First-principles data

* oxygen vacancy (V_O) in the vicinity of the GeO2/Ge(001) interface, at a depth of 0.1 Å in amorphous GeO2 from interface 2, 2-fold coordinated by Ge: HISS (remark: one site in one model; one charge is only metastable; the same calculation in HSE06 missed its lab check) E_t − E_v (0/-1), Ge 2.29 eV, E_t − E_v (0/-2), Ge 1.63 eV, E_t − E_v (-1/-2), Ge 0.97 eV
* Ge DB backed by three Ge atoms near the Ge(001)/HfO2 interface, at a depth of 0.4 Å in Ge, measured from interface 1 between its upper (001) face and HfO2: r2SCAN meta-GGA (remark: one site in one model; one charge is only metastable; a nearby site is lower; a lower state of another sort isn't counted; the same calculation in HSE06 failed its lab check on Si and SiC) E_t − E_v (+1/0), Ge -0.53 eV
* oxygen vacancy (V_O) in the vicinity of the Al2O3/Ge(001) interface, in a-Al2O3 at a distance of 1.4 Å from interface 1, where the upper Ge(001) surface meets Al2O3, position coordinated to 1 Al and 1 Ge: TASK (remark: one site in one model; one charge is only metastable; includes a wider rearrangement of the stack; the carrier is trapped on other atoms nearby; the same calculation in HSE06 missed its lab check) E_t − E_v (+1/0), Ge -1.12 eV
* germanium dangling bond with two Ge neighbors and one O neighbor, near the interface between Ge(001) and SiO2, 0.6 Å on the germanium side of interface no. 1: HSE06 hybrid DFT (remark: one site in one model; this method failed its lab check on Si and SiC) E_t − E_v (+1/-1), Ge 0.08 eV